Cu2La (space group P6/mmm) by DFT (PBE) → softest optical mode frequency at q = 0 (negative if unstable) 123.7 cm^-1
Ru2RhNi (space group P3m1) by DFT (PBE) → softest optical mode frequency at q = 0 (negative if unstable) 112.1 cm^-1
WMoRu6 (space group P-6m2) by DFT (PBE) → softest optical mode frequency at q = 0 (negative if unstable) 105.3 cm^-1
tetragonal barium titanium oxide, -2% uniaxial strain along [100] by DFT (PBEsol) → softest optical mode frequency at q = 0 (negative if unstable) -130.9 cm^-1
SiGe (space group I-4m2), +1% uniaxial strain along [110] by MACE-MPA-0 (machine-learned potential) → softest optical mode frequency at q = 0 (negative if unstable) 93.06 cm^-1
BiInTl2F6 (space group Fm-3m) by PET-OMat-S (machine-learned potential) → softest optical mode frequency at q = 0 (negative if unstable) -95.32 cm^-1
NaMgHBr2 (space group Pmmm) by MACE-MPA-0 (machine-learned potential) → softest optical mode frequency at q = 0 (negative if unstable) 56.45 cm^-1
SnAlSr (space group P6_3/mmc), on the lattice of SrGaSn by r2SCAN meta-GGA → softest optical mode frequency at q = 0 (negative if unstable) 42.31 cm^-1
Fe3Sb (space group Pm-3m) by DFT (PBEsol) → softest optical mode frequency at q = 0 (negative if unstable) 117.2 cm^-1
6H-carborundum, started as P63mc (form 2) by r2SCAN meta-GGA → softest optical mode frequency at q = 0 (negative if unstable) 147.4 cm^-1, average electronic part of the relative permittivity 6.607; vs lab value: electronic permittivity = 6.7 (6H, 300 K)
Sn4SSeTe2 (space group Pmm2) by DFT (PBE) → softest optical mode frequency at q = 0 (negative if unstable) -96.05 cm^-1
BiSbSe3, freestanding sheet, +4% biaxial strain in its plane by PBE+D3(BJ) → softest optical mode frequency at q = 0 (negative if unstable) 43.56 cm^-1
cadmium diarsenide (space group I4_122), +2% biaxial strain in the (001) plane by DFT (PBEsol) → softest optical mode frequency at q = 0 (negative if unstable) 47.72 cm^-1
PbSnO2 (space group P4mm), -1% uniaxial strain along [001] by PBE+D3 → softest optical mode frequency at q = 0 (negative if unstable) 95.13 cm^-1
HgZnS2 (space group R3m) by PET-OMat-S (machine-learned potential) → softest optical mode frequency at q = 0 (negative if unstable) 41.44 cm^-1
CaCuFe4O8 (space group R3m) by PET-OMat-S (machine-learned potential) → softest optical mode frequency at q = 0 (negative if unstable) 121.4 cm^-1
Ti2VZrSi4 (space group Pmmm) by PET-OMat-S (machine-learned potential) → softest optical mode frequency at q = 0 (negative if unstable) -112.8 cm^-1
In2AsSb (space group P3m1) by r2SCAN meta-GGA → softest optical mode frequency at q = 0 (negative if unstable) 35.29 cm^-1
W2Ta (space group Fmmm), +2.4% biaxial strain in the (001) plane, other dimensions held by EAM (force field) → softest optical mode frequency at q = 0 (negative if unstable) 86.22 cm^-1
Th3Si2 (space group P4/mbm), -2% biaxial strain in the (100) plane by r2SCAN meta-GGA → softest optical mode frequency at q = 0 (negative if unstable) 66.31 cm^-1
GaAgCs2Cl6 (space group P-3m1) by SevenNet-l3i5+D3(BJ) (machine-learned potential) → softest optical mode frequency at q = 0 (negative if unstable) 32.56 cm^-1
Al3GaN4 (space group P3m1) by DFT (PBEsol) → softest optical mode frequency at q = 0 (negative if unstable) 129.7 cm^-1, average electronic part of the relative permittivity 4.837, n_∞ (orientational average) 2.199, birefringence n_∥ − n_⊥ relative to the optic axis 0.045
AlGa3In2P6 (space group P3m1) by GFN1-xTB (tight binding) → softest optical mode frequency at q = 0 (negative if unstable) 37.30 cm^-1
ZrCd3 (space group Pm-3m) by PET-OMat-S (machine-learned potential) → softest optical mode frequency at q = 0 (negative if unstable) 92.99 cm^-1